Co₉ThSi₂ [I4₁/amd], neutral silicon monovacancy (V_Si), 24-atom cell; r²SCAN (remark: doubtful); net spin moment of the cell: 26.7 μB
Zn₃Au₂PdZr₃ [P-62m]; HSE (remark: doubtful: it includes the strain energy of another functional's geometry); formation energy: -0.5 eV per atom
InGa4Al3N8 [P3m1], neutral N vacancy (site 8 of 8), 48-atom cell, from the pure elements; LAK (remark: doubtful: it includes the strain energy of another functional's geometry); formation energy: 5.6 eV
W₂TaZrC₄(001) surface [P2₁/m], 9.0 Å film; SevenNet-0 (machine-learned potential); surface energy: 1.0 J/m²
AlPt₃Ca₂Si₄ [C222], palladium dopant on a platinum site (Pd_Pt) (4-fold site), 1 in 9; SevenNet-l3i5 (machine-learned potential); substitution energy: 0.4 eV
Al₃P₂As [P-4m2], neutral aluminum monovacancy (V_Al) (site 2 of 4), 48-atom cell, from the pure elements; GGA-PBEsol (remark: doubtful: the cell, or its vacuum, may be too small for this result); formation energy: 4.2 eV
Ag₂MgSiSe₄ [I-42m]; HSE; calculated widest gap near the Fermi level: 1.834 eV; calculated gap between filled and empty levels: 1.834 eV
Sn₃AlLa₄ [Pmm2]; r²SCAN; density of states within about 0.4 eV of the Fermi level: 0.793 states/eV per atom
RhMnCl₆ [C2], atomically thin sheet, 1 layer; r²SCAN; ionization energy: 6.9 eV
La2TaN3O [Immm], neutral N vacancy (next to 2 Ta), 35-atom cell, from the pure elements; AM05 (remark: doubtful: it includes the strain energy of another functional's geometry); formation energy: 2.5 eV
InSc₆S₄ [P2₁/m], neutral scandium monovacancy (V_Sc) (3-fold site), 44-atom cell; HISS; density of states within about 0.4 eV of the Fermi level: 0.405 states/eV per atom
Cd₈S₅SeTe₂ [Pmm2], neutral selenium on the tellurium site (Se_Te), 32-atom cell, from the pure elements; MS-B86bl (remark: doubtful: it includes the strain energy of another functional's geometry); formation energy: -0.4 eV
Zn₄Pd₅Zr(101) surface [P4/mmm], 11.8 Å film; HSEsol (remark: doubtful); density of states within about 0.2 eV of the Fermi level: 0.332 states/eV per atom
NbTi₃N₄ [Pm-3m], tantalum dopant on a niobium site (Ta_Nb), 1 in 4; r²SCAN; lattice constant a: 4.285 Å; mean distance from the doped site to its 6 nearest neighbours: 2.119 Å; change in volume per atom: -0.046 %
AuMn₄C₂As(11-20) surface [P-6m2], 4.4 Å film; PBEsol+DMFT; largest lasting moment of a d shell in the paramagnet: 3.355 μB; largest instantaneous moment of a d shell: 3.563 μB
Cu₅Pd₃ [Cmmm], neutral palladium monovacancy (V_Pd) (next to 10 Cu and 2 Pd), 32-atom cell; vdW-DF3-opt2; density of states within about 0.4 eV of the Fermi level: 0.486 states/eV per atom
CaBaN₄ [C2]; OFR2; density of states within about 0.4 eV of the Fermi level: 0.487 states/eV per atom
ZnAuPd₂ [P4/mmm]; SevenNet-l3i5 (machine-learned potential); shear modulus (Hill average): 41.83 GPa; Young's modulus (Hill average): 114.7 GPa; elastic constant C11: 184.6 GPa; elastic constant C12: 116.4 GPa; elastic constant C13: 137.1 GPa; elastic constant C33: 182.2 GPa
Y3Ga2Ge2 [C2/m]; HSE; elastic Debye temperature: 352.8 K
SrB2PtO6 [R-3], Co substituting for B, 1 in 8; optB86b-vdW; calculated widest gap near the Fermi level: 1.085 eV; calculated gap between filled and empty levels: 1.085 eV
Al₆Ni₃Pt(11-20) surface [P3m1], 4.1 Å film; HSE; density of states within about 0.2 eV of the Fermi level: 0.542 states/eV per atom
CuCoRu(10-10) surface [P-3m1], 6.7 Å film; HSE (remark: doubtful: the run may have ended in a false, metastable or unconverged electronic or spin state); work function: 4.4 eV
ZnCN2 [I-42d]; HISS; calculated smallest direct gap: 5.912 eV
Al₃Ag₇(001) surface [P-1], 14.0 Å film; PET-MAD-S 1.6 (machine-learned potential); surface energy: 1.1 J/m²